Computed values

SnPbBa2O6 (space group P4/mmm), biaxially strained by +1.5% in the (001) plane by PBE -> strain normal to the (001) plane -0.740 %
AlZr2 (space group I4/mcm), biaxially strained by -0.8% in the (001) plane by PBEsol -> strain normal to the (001) plane 1.065 %
CoMnLi2As2 (space group P-4m2), biaxially strained by +1.2% in the (001) plane by PBE (remark: doubtful) -> strain normal to the (001) plane -0.843 %
Ag2MgGeTe4 (space group I-4), biaxially strained by -1.6% in the (001) plane by PBEsol -> strain normal to the (001) plane 2.208 %
Pt2Ti2GeSi (space group P-4m2), biaxially strained by +0.75% in the (001) plane by PBEsol -> strain normal to the (001) plane -0.900 %
Al2Mo (space group I41/amd), biaxially strained by -1% in the (001) plane by PBE -> strain normal to the (001) plane 1.375 %
AlIn2NSb2 (space group I-4m2), biaxially strained by -1% in the (001) plane by PBEsol -> strain normal to the (001) plane 1.674 %
Fe2CuSr3O6 (space group P4/mmm), biaxially strained by -1.6% in the (001) plane by PBEsol -> strain normal to the (001) plane 1.597 %
Nb2ZrPb3O9 (space group P4/mmm), biaxially strained by -2% in the (001) plane by r2SCAN -> strain normal to the (001) plane 1.368 %
monoclinic AlGaO3 (space group C2/m), biaxially strained by +1.5% in the (001) plane by PBEsol (remark: doubtful) -> strain normal to the (001) plane -0.814 %
Sr5Si3 (space group I4/mcm), biaxially strained by +1% in the (001) plane by PBEsol -> strain normal to the (001) plane -0.879 %
NbScBa2O6 (space group P4/mmm), biaxially strained by -2% in the (001) plane by PBEsol -> strain normal to the (001) plane 1.331 %
Zr4CAs4 (space group I4/mmm), +3% biaxial strain in the (001) plane by PBEsol -> strain normal to the (001) plane -3.805 %
Ga3AsSb2 (space group I-4m2), biaxially strained by +3% in the (001) plane by LDA -> strain normal to the (001) plane -2.981 %
InAlN2 (space group I-42d), +2.4% biaxial strain in the (001) plane by PBEsol -> strain normal to the (001) plane -3.124 %
Pb3SnO4 (space group I4mm), biaxially strained by -2.4% in the (001) plane by rev-vdW-DF2 -> strain normal to the (001) plane 3.522 %
Sr2HfRuO6 (space group P4/mcc), -1.2% biaxial strain in the (001) plane by PBE -> strain normal to the (001) plane 0.710 %
ThSbTe (space group P4/nmm), biaxially strained by +1.5% in the (001) plane by r2SCAN -> strain normal to the (001) plane -1.198 %
BiInCuZr (space group P4/nmm), biaxially strained by -2% in the (001) plane by PBE (remark: doubtful) -> strain normal to the (001) plane 2.149 %
Sn2PbMg2S5 (space group I4/mmm), biaxially strained by -1% in the (001) plane by PBE -> strain normal to the (001) plane 0.272 %
SnTiBa2O6 (space group P4mm), biaxially strained by +2% in the (001) plane by PBE -> strain normal to the (001) plane -1.678 %
RuTiSr2O6 (space group P4/mmm), biaxially strained by +1.5% in the (001) plane by PBE -> strain normal to the (001) plane -0.807 %
Ruddlesden-Popper barium orthostannate, biaxially strained by +1.5% in the (001) plane by PBEsol -> strain normal to the (001) plane -1.008 %
ScGeSe2I (space group I-4m2), -2.4% biaxial strain in the (001) plane by PBEsol -> strain normal to the (001) plane 1.639 %
AgAlTe2 (space group I-42d), +0.75% biaxial strain in the (001) plane by PBE -> strain normal to the (001) plane -0.981 %
NiK2O2 (space group I4/mmm), biaxially strained by -1% in the (001) plane by PBEsol -> strain normal to the (001) plane 0.492 %
Mn2SmSi2 (space group I4/mmm), biaxially strained by -2% in the (001) plane by PBEsol -> strain normal to the (001) plane 1.893 %
Na2NiCl4 (space group I41/amd), +4.5% biaxial strain in the (001) plane by PBEsol -> strain normal to the (001) plane -5.604 %
CdFe2O4 (space group I41/amd), -2% biaxial strain in the (001) plane by PBEsol -> strain normal to the (001) plane 2.680 %
Ba3HfSn2O9 (space group P4/mmm), -1% biaxial strain in the (001) plane by r2SCAN -> strain normal to the (001) plane 0.609 %
SnSi2Ge3 (space group I-4m2), biaxially strained by +0.75% in the (001) plane by PBEsol -> strain normal to the (001) plane -0.611 %
Ge2CO2 (space group I-4m2), biaxially strained by -2.4% in the (001) plane by PBE+D3(BJ) -> strain normal to the (001) plane 3.521 %